Formula; Space group; Method; Result
Ba4SrAl5Sn; P-6m2; DFT (r2SCAN); "interband imaginary permittivity ε″ at 3 eV 15; interband imaginary permittivity ε″ at 5 eV 4.4"
HfNb2Mo; #123; DFT (r2SCAN); "interband imaginary permittivity ε″ at 0.5 eV 89; interband imaginary permittivity ε″ at 0.75 eV 44; interband imaginary permittivity ε″ at 1 eV 28; interband imaginary permittivity ε″ at 1.25 eV 23; interband imaginary permittivity ε″ at 1.5 eV 24; interband imaginary permittivity ε″ at 2 eV 27"
AgAu5Al4; #71; DFT (r2SCAN); "interband imaginary permittivity ε″ at 0.5 eV 124; interband imaginary permittivity ε″ at 0.75 eV 57; interband imaginary permittivity ε″ at 1 eV 36; interband imaginary permittivity ε″ at 1.25 eV 29; interband imaginary permittivity ε″ at 1.5 eV 25; interband imaginary permittivity ε″ at 2 eV 24"
Ho5In3; #140; DFT (r2SCAN); "interband imaginary permittivity ε″ at 0.5 eV 39; interband imaginary permittivity ε″ at 0.75 eV 39; interband imaginary permittivity ε″ at 1 eV 40; interband imaginary permittivity ε″ at 1.25 eV 33; interband imaginary permittivity ε″ at 1.5 eV 22; interband imaginary permittivity ε″ at 2 eV 15"
Ba8In3; Pm-3m; DFT (r2SCAN); "interband imaginary permittivity ε″ at 3 eV 5.8; interband imaginary permittivity ε″ at 5 eV 3.2"
Ag3ZnGa; #12; DFT (r2SCAN); "interband imaginary permittivity ε″ at 0.5 eV 66; interband imaginary permittivity ε″ at 0.75 eV 56; interband imaginary permittivity ε″ at 1 eV 50; interband imaginary permittivity ε″ at 1.25 eV 32; interband imaginary permittivity ε″ at 1.5 eV 22; interband imaginary permittivity ε″ at 2 eV 21"
ZrRuPdGa; #119; DFT (r2SCAN); "interband imaginary permittivity ε″ at 3 eV 19; interband imaginary permittivity ε″ at 5 eV 15"
Y2ScRhGa3Si2; #38; DFT (r2SCAN); "interband imaginary permittivity ε″ at 0.5 eV 26; interband imaginary permittivity ε″ at 0.75 eV 13; interband imaginary permittivity ε″ at 1 eV 16; interband imaginary permittivity ε″ at 1.25 eV 19; interband imaginary permittivity ε″ at 1.5 eV 22; interband imaginary permittivity ε″ at 2 eV 21"
ScNiRhGa; #216; DFT (r2SCAN); "interband imaginary permittivity ε″ at 3 eV 13; interband imaginary permittivity ε″ at 5 eV 13"
Ce4Rh12Si; Im-3m; DFT (r2SCAN); "interband imaginary permittivity ε″ at 3 eV 18; interband imaginary permittivity ε″ at 5 eV 11"
CuGa12Al6; #148; DFT (r2SCAN); "interband imaginary permittivity ε″ at 0.5 eV 229; interband imaginary permittivity ε″ at 0.75 eV 128; interband imaginary permittivity ε″ at 1 eV 93; interband imaginary permittivity ε″ at 1.25 eV 75; interband imaginary permittivity ε″ at 1.5 eV 51; interband imaginary permittivity ε″ at 2 eV 29"
Ca2MgNi4Sb3; #115; DFT (r2SCAN); "interband imaginary permittivity ε″ at 0.5 eV 56; interband imaginary permittivity ε″ at 0.75 eV 27; interband imaginary permittivity ε″ at 1 eV 22; interband imaginary permittivity ε″ at 1.25 eV 16; interband imaginary permittivity ε″ at 1.5 eV 14; interband imaginary permittivity ε″ at 2 eV 9.3"
LaCu9Al2; I41/amd; DFT (r2SCAN); "interband imaginary permittivity ε″ at 0.5 eV 171; interband imaginary permittivity ε″ at 0.75 eV 70; interband imaginary permittivity ε″ at 1 eV 42; interband imaginary permittivity ε″ at 1.25 eV 22; interband imaginary permittivity ε″ at 1.5 eV 14; interband imaginary permittivity ε″ at 2 eV 9.0"
Nb4PtC2; #63; DFT (r2SCAN); "interband imaginary permittivity ε″ at 0.5 eV 82; interband imaginary permittivity ε″ at 0.75 eV 70; interband imaginary permittivity ε″ at 1 eV 51; interband imaginary permittivity ε″ at 1.25 eV 40; interband imaginary permittivity ε″ at 1.5 eV 32; interband imaginary permittivity ε″ at 2 eV 22"
Ag2In3Sn4; #12; DFT (r2SCAN); "interband imaginary permittivity ε″ at 3 eV 8.9; interband imaginary permittivity ε″ at 5 eV 2.6"
Pd2CuAg2; #15; DFT (r2SCAN); "interband imaginary permittivity ε″ at 3 eV 9.9; interband imaginary permittivity ε″ at 5 eV 4.7"